Calculated properties

- YSc3Mg3 (#176): DFT (r2SCAN) atomic volume 25.2 A^3/atom
- Sr2InSe4 (#2): r2SCAN+rVV10 effective hole mass along a direction 6 degrees from the crystallographic b axis 1.3 m0, effective mass of holes at 5° to the a-axis 3.0 m0, hole effective mass perpendicular to the ab plane 31 m0
- Cs2RuCl5F (#107): r2SCAN+rVV10 effective mass of holes in the a–b plane 2.5 m0
- BaMg3Rh2 (#191): DFT (r2SCAN) reflectance at 450 nm 50 %, reflectance at 550 nm 47 %, reflectance at 633 nm 42 %, reflectance at 650 nm 43 %